With r2SCAN, we obtain for CoRh3Sb4P4 (P1) (on the lattice of CoRh3As4P4) (remark: doubtful) a hole eff. mass (directional harmonic avg.) of 0.390 m_e. With HSE06, we obtain for MgNa2SnTe4 (I-4) (remark: doubtful: it relaxed to a cell whose proportions differ from the given one's by over 8%) a volume of 37.9 Å³ per atom. With HSE06+D3(BJ), we obtain for Hf3SSeTe4 (P3m1) (at 4 GPa) a calculated E_g of 0.00 eV. With HSE06, we obtain for Si7C (Pm) (at 5 GPa) a calculated E_g of 0.00 eV.